Computed values

When [Ce(C₅H₇O₂)₂(H₂O)₄]⁺(aq) (square antiprismatic, doublet, ligand bound by 4 carbonyl O; ligand, in any protonation state: acetylacetonate) is calculated with B3LYP-D4/C-PCM with no outer waters, the shortest bond length from Ce to the ligand's carbonyl O is 2.412 Å, the longest bond length from Ce to the ligand's carbonyl O is 2.445 Å, the min. Ce–water bond length is 2.641 Å and the largest Ce–O_w bond distance is 2.657 Å.